Calculated properties

r2SCAN+rVV10 run on 2×1-reconstructed Si(100) surface with each dimer atom capped by a single hydrogen atom, reaction Si-H* + Si2Cl6 → Si-Cl* + SiH(SiCl3)Cl2 (ligand's swap with surface hydrogen; SiCl3 = trichlorosilyl), cell area 1.18 nm² (remark: its k-points omit Γ, so the gap may be too wide) finished: highest occupied level of the slab (before the step, relative to vacuum) = -5.26 eV, lowest unoccupied level of the slab (before the step, relative to vacuum) = -3.56 eV, highest occupied level of the slab (after the step, with any gaseous product gone, relative to vacuum) = -5.46 eV
r2SCAN+rVV10 run on β-Si3N4(10-10) with 4.5 NH2 and 4.5 NH per nm², reaction NH2* + aniline → NHPh* + NH3 (surface group's replacement), 1.32 nm² cell finished: highest occupied level of the slab (before the step, relative to vacuum) = -4.84 eV, lowest unoccupied level of the slab (before the step, relative to vacuum) = -0.72 eV, highest occupied level of the slab (after the step, with any gaseous product gone, relative to vacuum) = -4.92 eV, lowest unoccupied level of the slab (after the step, with any gaseous product gone, relative to vacuum) = -0.91 eV
r2SCAN+rVV10 run on initially bare HfO2(-111) (monoclinic phase), 1.5 O/nm² exchanged, 2 Cl in for every O out, 1.31 nm² supercell finished: highest occupied level of the slab (relative to vacuum) = -7.39 eV, lowest unoccupied level of the slab (relative to vacuum) = -2.98 eV
HSE06-D3(BJ)//r2SCAN+rVV10 run on ZnF2(110) with one added ZnF2 unit, 1.65 nm² supercell finished: highest occupied level of the slab (relative to vacuum) = -9.48 eV, lowest unoccupied level of the slab (relative to vacuum) = -3.92 eV
r2SCAN+rVV10 run on hydroxylated α-quartz SiO2(0001) with 9.7 geminal silanols per nm², after adsorption of 2.8 HCl per nm², 1.44 nm² supercell finished: highest occupied level of the slab (relative to vacuum) = -8.50 eV, lowest unoccupied level of the slab (relative to vacuum) = -2.36 eV
r2SCAN+rVV10 run on H-covered InP(001)-2×2, reaction Si2H6(g) + H* → SiH3* + SiH4(g) (exchange with a surface group; the molecule's Si atom bonds to the surface group's H atom, and the rest of the molecule stays on the surface) at a surface P atom, one H on each dimer, 1.39 nm² cell (remark: its k-points omit Γ, so the gap may be too wide) finished: highest occupied level of the slab (before the step, relative to vacuum) = -5.05 eV, lowest unoccupied level of the slab (before the step, relative to vacuum) = -3.59 eV, highest occupied level of the slab (after the step, with any gaseous product gone, relative to vacuum) = -4.95 eV
r2SCAN+rVV10 run on hydroxylated α-Al2O3(0001) (15.3 μ-OH nm⁻²) after F-for-OH substitution at 15.3 nm⁻², 1.37 nm² supercell finished: highest occupied level of the slab (relative to vacuum) = -9.02 eV, lowest unoccupied level of the slab (relative to vacuum) = -3.53 eV
HSE06//r2SCAN+rVV10 run on hydroxylated wz-ZnO(0001) with a bridging OH density of 5.6 nm⁻², after 5.5 nm⁻² of the OH were replaced by Cl, 1.08 nm² supercell (remark: the polar slab has an unscreened field) finished: highest occupied level of the slab (relative to vacuum) = -8.28 eV, lowest unoccupied level of the slab (relative to vacuum) = -5.26 eV
r2SCAN+rVV10 run on unpassivated (100) surface of germanium with p(2×2)-ordered asymmetric dimers, etch step COF2(g) → COF (on 1 Ge) + F (on 1 Ge) (COF2 breaking its C-F bond), cell area 1.28 nm² (remark: its k-points omit Γ, so the gap may be too wide) finished: highest occupied level of the slab (before the step, relative to vacuum) = -4.99 eV, lowest unoccupied level of the slab (before the step, relative to vacuum) = -4.58 eV
r2SCAN+rVV10 run on (100)-oriented Si0.5Ge0.5 with a 2×1 surface whose dimer atoms each carry one H, etch step (*Ge)2(*SiH)GeH + Br(g) → (*Ge)2(*SiH)Ge• + HBr(g) (Br• taking H), cell area 1.22 nm² (remark: its k-points omit Γ, so the gap may be too wide; one random arrangement of the alloy) finished: highest occupied level of the slab (before the step, relative to vacuum) = -5.06 eV, lowest unoccupied level of the slab (before the step, relative to vacuum) = -3.38 eV, highest occupied level of the slab (after the step, with any gaseous product gone, relative to vacuum) = -4.98 eV, lowest unoccupied level of the slab (after the step, with any gaseous product gone, relative to vacuum) = -4.09 eV
r2SCAN+rVV10 run on AlN(10-10), with one F on each top Al and one H on each top N, etch step *AlF + HCl(g) → *AlF-Cl + H (on 1 N) (HCl splitting its H-Cl bond), 0.93 nm² cell finished: highest occupied level of the slab (before the step, relative to vacuum) = -8.55 eV, lowest unoccupied level of the slab (before the step, relative to vacuum) = -3.28 eV, change in the cell's outward dipole (at the transition state, from the surface before the step) = 0.19 e Å